DFT results

formula	case	theory	remark	result
a-HfO2 slab with 6.7 surface OH per nm²	reaction O-H* + BuCHCH2 → O-(BuCHCH2·H)* (BuCHCH2 = 1-hexene), slab cell with a surface area of 1.19 nm²	r2SCAN+rVV10	not checked against measurements; includes a surface proton's move; one patch of a glass that a learned potential made	ΔE_rxn (separated reactants → adsorbed products, surface annealed) -0.75 eV
amorphous SiO2 with 4.1 OH per nm²	reaction O-[C3H9Si]* + Hf(MeCp)2Me2 → O-Hf(MeCp)2Me* + [C3H9Si]Me (Hf(MeCp)2Me2 = dimethylbis(methylcyclopentadienyl)hafnium) at a full inhibitor layer of (dimethylamino)trimethylsilane (bound by SiMe3(NMe2) + H* → SiC3H9* + C2H7N; 2.8 per nm²), less one molecule per cell,, 1.45 nm² cell	rev-vdW-DF2//r2SCAN+rVV10	not checked against measurements; one patch of a glass that a learned potential made; the slab has a lower form	reaction energy before product desorption, relative to the separated reactants -1.26 eV; reaction energy to the fully separated products, referenced to the separated reactants -0.81 eV
splitting of surface-bound CH4 into surface-bound CH3 and one hydrogen adatom on the silicon/titanium-terminated (131) face of C54 TiSi2 (a-axis shortest, c-axis longest)	-	optB88-vdW//rev-vdW-DF2	not checked against measurements	surface reaction energy ΔE, each adsorbate in its own cell 0.35 eV
InGaZnO4 glass	reaction Zn-O + H2O → Zn-OH + H-O of one molecule with one Zn-O bond, at a single typical bond 1.98 Å long, where the attacked zinc has 4 Zn–O bonds and the leaving oxygen has 3 O–Zn and 1 O–In bonds, the reacting one at 86°, 109° and 114° to the others	PBE0-D3(BJ) on r2SCAN+rVV10 geometries	the same calculation in r2SCAN+rVV10 missed its lab check on reaction energies; a learned potential made the glass; other bonds change too; the search is unsure in glasses with a metal; the molecule falls apart with no barrier; includes a lasting rearrangement of the glass	ΔrE relative to the infinitely separated molecule and glass, negative if exoergic 0.92 eV
reaction cyclo[CH(SiH)CHCHCHCH]* → (Cp)* + SiH* on Ni/Si-terminated NiSi(010) (axes b < a < c)	-	RPBE//rev-vdW-DF2	not checked against measurements	surface reaction energy ΔE, each adsorbate in its own cell -0.33 eV
the reaction Ni(cyclo[C(CHCH3)CHCHCHCH])* → Ni* + cyclo[C(CHCH3)CHCHCHCH]* on Al/Ni-terminated NiAl(110)	-	RPBE//rev-vdW-DF2	this method puts whole depositions too far uphill	surface reaction energy ΔE, each adsorbate in its own cell 1.38 eV
Ru(0001) surface reaction between an adsorbed hfac ligand and HCOOH* that produces H(hfac)* and HCOO*	Hhfac: hexafluoroacetylacetone (enol), hfac: hexafluoroacetylacetonate	optB88-vdW//rev-vdW-DF2	not checked against measurements	surface reaction energy ΔE, each adsorbate in its own cell -0.63 eV
amorphous hydrogenated silicon carbonitride (a-SiCN:H) containing 21 at.% hydrogen (Si46N32C26H28 model)	reaction Si-H + NH3 → Si-NH2 + H2 of one molecule with one Si-H bond, for cleavage of one typical Si–H bond of length 1.48 Å, Si center bound to 1 H, 1 N and 2 C, departing H bound to 1 Si	r2SCAN on r2SCAN+rVV10 geometries	the same calculation in r2SCAN+rVV10 missed its lab check on reaction energies; the glass is a bond-switching model; this glass's gap and easiest reactions may be those of defects	reaction energy ΔE (from the isolated molecule and bare glass, byproduct released as gas, negative if favorable) 0.19 eV
Al(111) surface, no adsorbates or surface termination groups	reaction SiMe3* → SiMe2* + Me* (further dissociation; following SiMe3(NMe2) → SiMe3* + NMe2*; the grafted Si is bonded to one Al of the surface), lateral cell area of 1.10 nm²	r2SCAN+rVV10	not checked against measurements; the initial surface has a lower form	ΔrE 0.04 eV
(2×1) Si(100) with F on every dimer atom, one each	etch step (*Si)2(*SiF)SiF + F2(g) → (*Si)(*SiF)SiF2 + *SiF (F2 breaking the Si-Si back bond), A = 1.18 nm² per surface cell	ωB97M-V//r2SCAN+rVV10	not checked against measurements	product energy with respect to the separated reactants -7.31 eV
reaction H2O* + I* → HI* + OH* on the Ni(111) surface	-	RPBE//rev-vdW-DF2	not checked against measurements	surface reaction energy ΔE, each adsorbate in its own cell 1.72 eV
amorphous Si3N4 film surface with NH2 and NH site densities of 4.3 and 4.3 nm⁻², respectively	reaction Ru(PhEt)(Et-chd) → Ru(PhEt)* + Et-chd (Ru(PhEt)(Et-chd) = (1-ethyl-1,4-cyclohexadiene)(ethylbenzene)ruthenium) at a full inhibitor layer of acetic acid (bound by AcOH + NH2* → C2H3O2* + NH3; 4.3 per nm²), slab cell with a surface area of 1.16 nm²	HSE06-D3(BJ)//r2SCAN+rVV10	not checked against measurements; a spectator ligand has slipped on or left its metal; its edge-sharing tetrahedra may be unusually reactive; one patch of a glass that a learned potential made; the separated products may be too high; the slab has a lower form	reaction energy to the fully separated products, referenced to the separated reactants 1.90 eV
loss of one I atom from adsorbed SiH2I to the surface, forming SiH2* and I*, on Si-terminated NiSi2(111)	-	optB88-vdW//rev-vdW-DF2	not checked against measurements	surface reaction energy ΔE, each adsorbate in its own cell -0.07 eV
bare WC(0001), ending in W	reaction MoCl5 → MoCl4* + Cl* at a full inhibitor layer of aniline (bound by aniline → C6H6N* + ½ H2; 3.4 per nm²), 0.88 nm² cell	rev-vdW-DF2//r2SCAN+rVV10	not checked against measurements; other bonds change too	reaction energy before product desorption, relative to the separated reactants -3.90 eV
the reaction Al(CH3CH(CH2)CH3)2(CH3)* → Al(CH3CH(CH2)CH3)(CH3)* + CH3CH(CH2)CH3* on Al-terminated Al3Ta(110)	-	optB88-vdW//rev-vdW-DF2	this method puts whole depositions too far uphill; a bond is so stretched that an adsorbate may be little more than its pieces	surface reaction energy ΔE, each adsorbate in its own cell 0.17 eV
*AlH2Cl → *AlH2 + *Cl on theta-CuAl2(001) (Al-terminated)	-	r2SCAN+rVV10//rev-vdW-DF2	this method puts whole depositions too far uphill	surface reaction energy ΔE, each adsorbate in its own cell 0.18 eV
surface reaction CH3CH2OH_ads → CH3CHOH_ads + H_ads on single-crystal Cu(111)	-	optB88-vdW//rev-vdW-DF2	not checked against measurements	surface reaction energy ΔE, each adsorbate in its own cell 0.97 eV
the reaction MoO* → Mo* + O* on Si-terminated Mo3Si(110)	-	RPBE//rev-vdW-DF2	this method puts whole depositions too far uphill	surface reaction energy ΔE, each adsorbate in its own cell 0.72 eV
reaction CH3CH* + O* → CH3C* + OH* on the Ir(211) surface	-	RPBE//rev-vdW-DF2	not checked against measurements	surface reaction energy ΔE, each adsorbate in its own cell -0.16 eV
SiH3SiHSiH3(ads) → SiH3SiH(ads) + SiH3(ads) on CoSi2(111) with Si termination	-	rev-vdW-DF2	not checked against measurements; a bond is so stretched that an adsorbate may be little more than its pieces	surface reaction energy ΔE, each adsorbate in its own cell -0.28 eV
surface reaction cyclo[CH2CH2CHCHCH2CHCHCH](ads) → cyclo[CCH2CH2CHCHCHCH2CH](ads) + H(ads) on IrAl(110) with mixed Al/Ir termination	-	r2SCAN+rVV10//rev-vdW-DF2	not checked against measurements	surface reaction energy ΔE, each adsorbate in its own cell -0.32 eV
clean TiN(100)	reaction toluidine → C7H8N* + H* (by C-H scission, with the H going to the surface's N; toluidine = p-toluidine), slab cell with a surface area of 1.16 nm²	r2SCAN+rVV10	not checked against measurements	reaction energy before product desorption, relative to the separated reactants -0.47 eV
hydroxylated tetragonal SrTiO3(001), SrO-ended, with 3.3 OH that bridge two Sr and 3.3 lattice OH per nm²	etch step HF(g) → F (on 2 Sr) + H (on 1 OH) (HF splitting its H-F bond, starting over Sr and O), A = 1.21 nm² per surface cell	HSE06-D3(BJ)//r2SCAN+rVV10	not checked against measurements; the surface is metastable, as it has a lower form	product energy with respect to the separated reactants -1.33 eV; reaction energy of the same dissociation from separated reactants to the lowest-energy product found (bonding may differ from the equation) -1.82 eV
Co (0001), bare	reaction Ru(EtCp)(NC4H4) → C11H12NRu* + H* (by C-H scission; Ru(EtCp)(NC4H4) = (ethylcyclopentadienyl)(pyrrolyl)ruthenium), slab cell with a surface area of 0.84 nm²	optB88-vdW//r2SCAN+rVV10	not checked against measurements	reaction energy before product desorption, relative to the separated reactants -1.93 eV
reaction MoH((CH3)3CN)2Cl* + H* → Mo((CH3)3CN)2Cl* + H2* on Mo(110)	-	r2SCAN+rVV10//rev-vdW-DF2	this method puts whole depositions too far uphill; a ligand is bound by another atom than usual	surface reaction energy ΔE, each adsorbate in its own cell 1.56 eV
the reaction C2H6* → 2 CH3* on Mo/N-terminated β-Mo2N(001)	-	optB88-vdW//rev-vdW-DF2	not checked against measurements	surface reaction energy ΔE, each adsorbate in its own cell 0.05 eV
otherwise H-saturated 4H-SiC(000-1)	reaction BH2* → BH* + H* (decomposition of an adsorbed fragment; the group's H moves to a surface C atom that is two bonds from its site) at two neighbouring top atoms (C-BH2 and bare C), lateral cell area of 0.98 nm²	ωB97M-V//r2SCAN+rVV10	not checked against measurements	ΔrE -0.02 eV
hydroxylated m-ZrO2(-111) slab carrying 4.5 bridging OH per nm²	reaction O-H* + HfCp2Me2 → O-Hf(C5H5)2Me* + CH4 (HfCp2Me2 = bis(cyclopentadienyl)dimethylhafnium), slab cell with a surface area of 1.33 nm²	HSE06-D3(BJ)//r2SCAN+rVV10	not checked against measurements	reaction energy before product desorption, relative to the separated reactants -2.92 eV; reaction energy to the fully separated products, referenced to the separated reactants -2.88 eV; desorption energy E_des of the gas-phase product 0.04 eV
a-Ta2O5 slab with 4.7 surface OH per nm²	reaction pyridine → C5H5N(H)* (in which the surface's O-H bond parts, with what it took from the surface in brackets), slab cell with a surface area of 1.27 nm²	rev-vdW-DF2//r2SCAN+rVV10	not checked against measurements; one patch of a glass that a learned potential made; the product isn't quite the equation's; the slab has a lower form	reaction energy before product desorption, relative to the separated reactants -1.16 eV
WOCl4* + BH2* → WOCl3* + BH2Cl* on W(110)	-	RPBE//rev-vdW-DF2	this method puts whole depositions too far uphill	surface reaction energy ΔE, each adsorbate in its own cell -0.67 eV
SiI* dissociation to I* and Si* on the Si-terminated (112) surface of tetragonal MoSi2	-	rev-vdW-DF2	not checked against measurements; the surface itself rearranges	surface reaction energy ΔE, each adsorbate in its own cell -0.55 eV
reaction AlH2(Cp)* → AlH2* + (Cp)* on Al/Rh-terminated RhAl(110)	-	optB88-vdW//rev-vdW-DF2	this method puts whole depositions too far uphill	surface reaction energy ΔE, each adsorbate in its own cell 0.06 eV